Calculated properties

a shorted capacitor of polar (Pca21) Hf0.5Zr0.5O2 (111) between Ir(111) electrodes, 6 cation planes thick, ordered alloy, fcc Ir strained to fit the film, abrupt single-domain model, polarization counted from cubic fluorite, polarized from bottom to top, with one O vacancy in the outermost layer at the bottom interface, one per 45 Å², neutral cell, planes counted from the interface that the polarization points away from | r2SCAN+rVV10 (remark: not checked against measurements) | defect-induced band shift relative to the Fermi level in cation plane 1: -0.03 eV | defect-induced band shift relative to the Fermi level in cation plane 2: -0.13 eV | defect-induced band shift relative to the Fermi level in cation plane 3: -0.08 eV | defect-induced band shift relative to the Fermi level in cation plane 4: -0.05 eV | defect-induced band shift relative to the Fermi level in cation plane 5: -0.03 eV | defect-induced band shift relative to the Fermi level in cation plane 6: -0.01 eV
wurtzite AlN in P63mc, No. 186, palladium at the aluminum position, charge 0, spin 3/2, about C3v symmetry, nucleus: Al with 4 N at 1.89 to 1.91 Å, 4.98 Å from the atom with the most spin | PBEsol on HSE06 geometries (remark: the isotropic part lacks core polarization) | isotropic ²⁷Al hyperfine coupling a: 2.30 MHz | axial ²⁷Al hyperfine coupling b (A∥ = a + 2b): 0.41 MHz
the reaction C2H5* → CH3* + CH2* on Al-terminated NiAl(100) | harmonic transition-state theory on RPBE//rev-vdW-DF2 | log10 of the forward rate constant in s⁻¹ (200 °C): -5.9 | log10 of the forward rate constant in s⁻¹ (300 °C): -2.6 | log10 of the forward rate constant in s⁻¹ (400 °C): -0.3 | log10 of the backward rate constant in s⁻¹ (300 °C, per site at unit coverages): -8.4
a-As2Se3, reaction Se-Se + HF → Se-F + H-Se of one molecule with one Se-Se bond, at one 2.35 Å bond picked for a low transition state, for a low product and as typical, with the attacked Se bonded to 1 Se and 1 As, and the leaving Se to 1 Se and 1 As at an angle of 101° to the bond | r2SCAN on r2SCAN+rVV10 geometries (remark: the same calculation in r2SCAN+rVV10 missed its lab check on reaction energies; a learned potential made the glass; other bonds change too; the attacked bond doesn't fully break) | reaction energy (from the free gas and the empty glass, negative if favourable): 1.19 eV
α-cristobalite SiO2(101) with 4.9 single silanols per nm², reaction O-SiMe2(OMe)* + O3 → O-SiMe(OMe)(OOOMe)* (oxidant's insertion; following O-H* + SiMe2(OMe)2 → O-SiMe2(OMe)* + MeOH; the grafted Si is bonded to one O of the surface), 1.63 nm² cell | rev-vdW-DF2//r2SCAN+rVV10 (remark: not checked against measurements; a lower path may exist; one determinant describes ozone poorly) | activation barrier (from the adsorbed state): 1.02 eV | transition-state energy (relative to the separated reactants): 0.75 eV | reverse barrier: 3.48 eV | overall barrier (largest rise from any state to a later one): 1.02 eV
OH(ads) on Br-precovered Mo(321) with an Br areal density of 7.2 × 10^14 cm⁻², simulation cell of 1.11 nm² in the surface plane | rev-vdW-DF2 | shortest bond from adsorbate O to surface Mo: 2.10 Å | O-H bond length within the adsorbate: 0.98 Å
O vacancy close to the o-Hf0.5Zr0.5O2(100)/a-Al2O3 heterointerface, 1.3 Å into the amorphous Al2O3 from interface 1, total charge 0, reaction: the O vacancy + H2 → 2 H on its cations | HSE06 hybrid DFT (remark: one path at one site in one model; not checked against measurements) | reverse barrier: 2.17 eV
vacancy-compensated La-doped Pca2₁ Hf0.75Zr0.25O2, La on 6.25% of cation sites and vacancies on 1.56% of O sites, 0 GPa, one Hf23Zr7La2O63 quasirandom supercell, spatially uniform +P to −P switching, cross-plane oxygen motion through Pbcm | DFT-LDA (remark: the same calculation in r2SCAN+rVV10 missed its lab check; real films switch at far lower fields) | intrinsic coercive field from the path's steepest slope (forward): 18.4 MV/cm | intrinsic coercive field from the path's steepest slope (backward): 17.6 MV/cm
Au_W substitutional defect in amorphous W64B20N16, average over sites | RPBE on r2SCAN geometries (remark: not checked against measurements; a learned potential made the glass) | substitution energy (against bulk Au and bulk W): 1.71 eV
Al(CH3)2F adsorbed on the Al/Ru-terminated RuAl(110) surface | detailed balance with unit sticking on RPBE//rev-vdW-DF2 (remark: the same calculation in rev-vdW-DF2 missed its lab check on binding energies; some starts fell apart, so it may be short-lived) | log10 of the desorption rate constant in s⁻¹ (200 °C): 10.1 | log10 of the desorption rate constant in s⁻¹ (300 °C): 11.4 | log10 of the desorption rate constant in s⁻¹ (400 °C): 12.3
clean GaSb(110), etch step *SbH2 + *SbH → *Sb + SbH3(g) (SbH3 forming from SbH2 and a neighbouring SbH; once the site has reacted with 3 HBr), periodic slab with a lateral area of 1.58 nm² | HSE06-D3(BJ)//r2SCAN+rVV10 (remark: not checked against measurements; other bonds change too; the initial surface may have a lower form) | reaction energy (to the separated products): 2.31 eV | reaction energy (to the separated products, at the best site found): 1.21 eV | reaction energy (to the adsorbed products, before desorption): 1.23 eV
sapphire (Al2O3), complex formed by carbon at the oxygen position and silicon at the aluminum position, charge +1, spin 1, about C1 symmetry, nucleus: O with 4 Al at 1.85 to 2.03 Å, 2.58 Å from the atom with the most spin | r2SCAN on HSE06 geometries (remark: in a test radical the isotropic part was over 25% off the all-electron value) | isotropic ¹⁷O hyperfine coupling a: -19.5 MHz | axial ¹⁷O hyperfine coupling b (A∥ = a + 2b): -6.11 MHz
a-InGaZnO (In:Ga:Zn = 2:1:2), O atom (bonded to 1 In, 1 Ga and 2 Zn at 1.86 to 2.43 Å), pristine structure from quench run 7 | r2SCAN meta-GGA (remark: such values missed their lab check; a learned potential made the glass; the sign means little, as η is near 1) | quadrupole coupling C_Q of ¹⁷O: 3.16 MHz | field-gradient asymmetry η: 0.99
zircon-type ZrSiO4, complex formed by fluorine at the oxygen position and the oxygen vacancy, q = -1 | r2SCAN meta-GGA (remark: such values missed their lab check) | initial-state O 1s binding-energy shift from the perfect crystal (mean over 2 atoms 4.1 Å from the defect's centre): -0.41 eV | initial-state O 1s binding-energy shift from the perfect crystal (one atom 5.3 Å from the defect's centre): -0.84 eV | initial-state O 1s binding-energy shift from the perfect crystal (one atom 5.4 Å from the defect's centre): -0.60 eV | initial-state O 1s binding-energy shift from the perfect crystal (one atom 5.9 Å from the defect's centre): -0.41 eV
hydroxylated hexagonal La2O3(0001) surface with 10.0 OH/nm², reaction O-H* + O-Ta(NMe2)4* → (O)2Ta(NMe2)3* + HNMe2 (later ligand exchange; following O-H* + Ta(NMe2)5 → O-Ta(NMe2)4* + HNMe2; the grafted Ta is bonded to one O of the surface), 1.20 nm² slab cell | HSE06-D3(BJ)//r2SCAN+rVV10 (remark: not checked against measurements) | reaction energy (to the separated products): 1.09 eV | reaction energy (to the separated products, at the best site found): -0.42 eV | reaction energy (to the adsorbed products, before desorption): 0.17 eV | desorption energy of the gaseous product: 0.92 eV
NiSi in Pnma, No. 62, (100) cleavage, MnP-type cell with c > a > b, cleaved at a 0.73 Å layer spacing, leaving Si atoms topmost on each face | r2SCAN meta-GGA (remark: not checked against measurements; may depend on the slab's thickness) | relaxed work of separation (both faces together, in the 1×1 cell): 4.70 J/m²
gaseous SnMe3(NiPr2), name: (diisopropylamido)trimethyltin | G0W0@ωB97X-D3(BJ)//ωB97X-D3(BJ) (remark: not checked against measurements) | binding energy of occupied level 8 (counted from the highest, with levels of like energy grouped): 13.4 eV | binding energy of occupied level 9 (counted from the highest, with levels of like energy grouped): 13.7 eV | binding energy of occupied level 10 (counted from the highest, with levels of like energy grouped): 14.1 eV | binding energy of occupied level 11 (counted from the highest, with levels of like energy grouped): 14.7 eV | binding energy of occupied level 12 (counted from the highest, with levels of like energy grouped): 14.9 eV | binding energy of occupied level 13 (counted from the highest, with levels of like energy grouped): 15.5 eV
gaseous Ga(NCO)3, name: tris(isocyanato)gallium | G0W0@ωB97X-D3(BJ)//ωB97X-D3(BJ) | binding energy of occupied level 1 (counted from the highest, with levels of like energy grouped): 11.7 eV
hydrogen-terminated germanium (110) with one Ge-H bond per top-layer atom, etch step (*Ge)(*GeH)2Ge• + COF2(g) → (*Ge)(*GeH)2GeF + COF(g) (the dangling bond taking F from COF2), periodic slab with a lateral area of 1.36 nm² | r2SCAN+rVV10 (remark: its k-points omit Γ, so the gap may be too wide) | highest occupied level of the slab (before the step, relative to vacuum): -4.88 eV | lowest unoccupied level of the slab (before the step, relative to vacuum): -4.07 eV | highest occupied level of the slab (after the step, with any gaseous product gone, relative to vacuum): -5.18 eV
gas-phase ligand exchange NiCl2 + Al(N(CH3)2)3 → Ni(N(CH3)2)Cl + Al(N(CH3)2)2Cl | ωB97X-D3(BJ) | Ni-N distance (new bond in the first product): 1.77 Å | Ni-N Mayer bond order (new bond in the first product): 1.07 | Hirshfeld charge on the Ni in the first product: 0.34 e | Al-Cl distance (new bond in the second product): 2.10 Å | Al-Cl Mayer bond order (new bond in the second product): 1.13 | Hirshfeld charge on the Al in the second product: 0.57 e
α-AlF3(01-12) at its sixfold site, reaction Al* + 3 F* + N2H4(g) → Al vacancy + AlF3(N2H4)(g) at a top Al atom (originally bonded to 6 F), 1.92 nm² cell | HSE06-D3(BJ)//r2SCAN+rVV10 (remark: not checked against measurements) | overall reaction energy per atom removed: 3.50 eV
amorphous Ga-Zn oxide (Ga:Zn = 1:2), O atom (neighbours Ga at 1.92 Å (which has 4 O), Ga at 1.93 Å (4 O), Zn at 1.94 Å (3 O); 2.93 Å from the defect) at an O vacancy holding one H (charge +1; as H on metal; the missing O was bonded to 1 Ga and 3 Zn; nearest metals Ga at 1.9 Å, Zn at 2.0 Å, Zn at 2.5 Å, Zn at 2.6 Å and Zn at 3.5 Å) | HSE06 on r2SCAN geometries (remark: such values missed their lab check; a learned potential made the glass) | quadrupole coupling C_Q of ¹⁷O: 4.11 MHz | field-gradient asymmetry η: 0.45
ZnInGaO4 in R3m, No. 160, lanthanum at the zinc position, ordered approximant, net defect charge +1 e, 1×10²⁶ defects/m³, e-ph scattering omitted | HSE06 (partly with r2SCAN force constants) + T-matrix and Boltzmann transport (remark: the same calculation in r2SCAN missed its lab check on dopants that give free carriers; the real, disordered material conducts heat much less well) | mean phonon-defect scattering rate from the mass change alone (1.5 THz): 0.96 ns⁻¹
decomposition of surface-bound CH2CH2N(CH2)CH2 to surface-bound CH2CH2NCH2 and CH2 on aluminum-terminated Ni2Al3(10-11) | harmonic transition-state theory on RPBE//rev-vdW-DF2 | log10 of the forward rate constant in s⁻¹ (200 °C): -1.0 | log10 of the forward rate constant in s⁻¹ (300 °C): 1.7 | log10 of the forward rate constant in s⁻¹ (400 °C): 3.5 | log10 of the backward rate constant in s⁻¹ (300 °C, per site at unit coverages): -5.6
a-In-Ga-O (cation ratio In:Ga = 1:1), Ga atom (with a share of the trapped electrons; neighbours O at 1.87, 1.97 and 2.04 Å; nearest metal Ga at 2.54 Å; 3.99 Å from the defect) at an O vacancy holding one H (charge -1; as H on metal; the missing O was bonded to 2 In and 2 Ga; nearest metals Ga at 1.9 Å, In at 2.1 Å, In at 2.2 Å, Ga at 2.3 Å and Ga at 3.6 Å) | r2SCAN meta-GGA (remark: a learned potential made the glass; metals trap two of the electrons, and in HSE06 such forms are almost never as stable as charge +1) | gain of s electrons in the atom's sphere (relative to the same atom without the defect): 0.16
W2C in P-31m, No. 162, vacancy-mediated lanthanum diffusion, W-substitutional, in a pair with V_W, rich limits at Δμ_i = 0 or zero vacancy formation energy, whichever is reached first, without other compounds | RPBE on r2SCAN geometries (remark: the same calculation in r2SCAN missed its lab check; diffusion in real samples may be far faster) | activation energy of diffusion with equilibrium vacancies (W-rich): 3.39 eV | activation energy of diffusion with equilibrium vacancies (C-rich): 3.34 eV
an adatom of S on free-standing monolayer 1T-PtSe2 | rev-vdW-DF2 (remark: depends on the cell's size; not checked against measurements) | formation energy when neutral (from α-S): 0.43 eV
the gas-phase oxidative addition PtCl2(CO) + PH3 → PtH(PH2)Cl2(CO) | PBE0-D3(BJ)//ωB97X-D3(BJ) (remark: the same calculation in ωB97M-V missed its lab check on transition metals' reaction enthalpies; a species has a lower, rearranged form; the bond is only partly broken in the product) | reaction enthalpy at 298 K: -92.0 kJ/mol
C in Fd-3m, Au on C's site, net spin 2 μB at charge -1 and 1 μB at charge -2 | r2SCAN meta-GGA (remark: such values missed their lab check) | relaxation energy (charge -1, from the geometry of charge -2): 0.14 eV | Huang Rhys factor (charge -1, from the geometry of charge -2): 4.5 | effective phonon energy (charge -1, along the -1/-2 configuration coordinate): 31 meV | relaxation energy (charge -2, from the geometry of charge -1): 0.13 eV | Huang Rhys factor (charge -2, from the geometry of charge -1): 4.3 | effective phonon energy (charge -2, along the -1/-2 configuration coordinate): 31 meV
AlAs in F-43m, No. 216, struck Al lattice atom, 144-atom simulation box at 0 K, individual trajectory at recoil energy 17.2 eV, 4 bonded As neighbours, impulse along [1 1 0.17] at 28° to the direction towards one of them, Al atom 4.0 Å forward along the recoil axis and 0.5 Å off it | r2SCAN molecular dynamics | kinetic energy of the struck atom (at 36.48 fs): 6.49 eV | kinetic energy of the struck atom (at 54.83 fs): 1.40 eV | kinetic energy of the struck atom (at 81.4 fs): 1.06 eV | kinetic energy of the struck atom (at 123.01 fs): 1.04 eV | kinetic energy of the struck atom (at 184.17 fs): 0.76 eV | kinetic energy of the struck atom (at 273.57 fs): 0.09 eV
YAG (Y3Al5O12) in Ia-3d, interstitial Cr | r2SCAN with HSE06 band edges (remark: a lower state may be missing; a further charge may be stable) | lowest stable charge: 0.00 e
Hhfac (enol tautomer)/clean Pd(111), intact molecule, surface coverage 0.95 nm^-2 | r2SCAN+rVV10 | deformation energy of the surface: 0.13 eV | deformation energy of the adsorbate: 1.40 eV | interaction energy of the deformed adsorbate and surface: -3.36 eV | nonlocal dispersion term of the adsorption energy: -0.85 eV